Calculated properties

Formula	Space group	System	Functional	Shortest As–S bond length, q = +2 [Å]	Shortest As–Zn bond length, q = +1 [Å]	Shortest As–S bond length, q = 0 [Å]	Shortest As–S bond length, q = -1 [Å]
zinc-blende ZnS	#216	As interstitial (As_{i})	r2SCAN meta-GGA	2.26	2.28	2.18	2.20